First-principles data

CrCo₂S₄ (space group Imma) by r2SCAN -> field gradient Vzz (Cr) 1.31 ×10²¹ V/m², field gradient's asymmetry (Cr) 0.58, quadrupole coupling size (Cr) 4.74 MHz, highest NQR line (Cr) 2.50 MHz
La₄SiSbN (space group Cmcm) by r²SCAN+rVV10 -> field gradient Vzz (N) 2.96 ×10²¹ V/m², field gradient's asymmetry (N) 0.11, quadrupole coupling size (N) 1.46 MHz, highest NQR line (N) 1.14 MHz
MnK₂H₅ (space group P4/mmm) by r2SCAN -> field gradient Vzz (K) 3.49 ×10²¹ V/m², field gradient's asymmetry (K) 0.35, quadrupole coupling size (K) 5.08 MHz, highest NQR line (K) 2.59 MHz, field gradient Vzz (Mn) 0.106 ×10²¹ V/m², field gradient's asymmetry (Mn) 0.00
SnInAu (space group P-1) by r2SCAN -> field gradient Vzz (In) 9.03 ×10²¹ V/m², field gradient's asymmetry (In) 0.79, quadrupole coupling size (In) 169 MHz, highest NQR line (In) 26.6 MHz, field gradient Vzz (Sn) -3.64 ×10²¹ V/m², field gradient's asymmetry (Sn) 0.98
Au₃CuPt (space group C2/c) by r2SCAN -> field gradient Vzz (Cu) -1.09 ×10²¹ V/m², field gradient's asymmetry (Cu) 0.78, quadrupole coupling size (Cu) 5.78 MHz, highest NQR line (Cu) 3.17 MHz
GaPdRu₂Sc₄ (space group R-3m) by r2SCAN -> field gradient Vzz (Ru) -1.37 ×10²¹ V/m², field gradient's asymmetry (Ru) 0.00, quadrupole coupling size (Ru) 15.2 MHz, highest NQR line (Ru) 4.57 MHz, field gradient Vzz (Pd) -0.33 ×10²¹ V/m², field gradient's asymmetry (Pd) 0.00
SnNa₂Br₆ (space group P-31m) by r²SCAN+rVV10 -> field gradient Vzz (Na) 0.21 ×10²¹ V/m², field gradient's asymmetry (Na) 0.00, quadrupole coupling size (Na) 0.534 MHz, highest NQR line (Na) 0.267 MHz, field gradient Vzz (Sn) -0.006 ×10²¹ V/m², field gradient's asymmetry (Sn) 0.00
ScNiS₂ (space group P3m1) by r2SCAN -> field gradient Vzz (Ni) -0.56 ×10²¹ V/m², field gradient's asymmetry (Ni) 0.00, quadrupole coupling size (Ni) 2.17 MHz, highest NQR line (Ni) 1.09 MHz, field gradient Vzz (Sc) 0.27 ×10²¹ V/m², field gradient's asymmetry (Sc) 0.00
MgFeSi2O6 (space group C2/c) by r²SCAN+U -> field gradient Vzz (Mg) -2.43 ×10²¹ V/m², field gradient's asymmetry (Mg) 0.13, quadrupole coupling size (Mg) 11.7 MHz, highest NQR line (Mg) 3.50 MHz, field gradient Vzz (Fe) 19.8 ×10²¹ V/m², field gradient's asymmetry (Fe) 0.17
RbTlThBr6 (space group P-31c) by r²SCAN+rVV10 -> field gradient Vzz (Th) 4.02 ×10²¹ V/m², field gradient's asymmetry (Th) 0.00, quadrupole coupling size (Th) 302 MHz, highest NQR line (Th) 90.6 MHz, field gradient Vzz (Br) 8.39 ×10²¹ V/m², field gradient's asymmetry (Br) 0.58
SnRhCa (space group P4/nmm) by r2SCAN -> field gradient Vzz (Sn) -3.58 ×10²¹ V/m², field gradient's asymmetry (Sn) 0.00
Ga₁₀PtY₂ (space group I4/mmm) by r2SCAN -> field gradient Vzz (Y) 2.85 ×10²¹ V/m², field gradient's asymmetry (Y) 0.00